Calculated properties

In experiments on AgAlSe2 (chalcopyrite, I-42d), the density is 5.07 g/cm³ (X-ray). AgAlSe₂ (space group R-3m) was studied in HSE, where its calculated density equals 5.227 g cm⁻³, its mean nearest-neighbour distance equals 2.496 angstrom, its a-axis lattice constant equals 3.745 angstrom, its c equals 22.98 angstrom and its mean bond length between the Se site and its 4 nearest neighbours equals 2.532 angstrom.
Within r²SCAN, MgAg2PbS4 (space group P-42m) is found to have a calculated density of 4.864 g cm⁻³, a mean nearest-neighbour distance of 2.489 angstrom, an a-axis lattice constant of 5.744 angstrom, a c of 5.953 angstrom and a mean bond length between the Pb site and its 4 nearest neighbours of 2.548 angstrom.
Within r²SCAN, Cs₂Mg₂PBi (space group P4mm) is found to have a calculated density of 4.570 g cm⁻³, a mean nearest-neighbour distance of 3.099 angstrom, an a-axis lattice constant of 4.759 angstrom, a c of 8.893 angstrom and an average first-shell bond length around the Cs site of 3.957 angstrom.
ordered MgLaAuSi₁.₅Ge₀.₅ (space group C2) was studied in r²SCAN, where its calculated density equals 7.190 g cm⁻³, its mean nearest-neighbour distance equals 2.650 angstrom, its a-axis lattice constant equals 6.088 angstrom, its length of lattice vector b equals 10.92 angstrom, its c equals 6.094 angstrom and its angle between the a and c axes of the conventional cell equals 90.52 deg.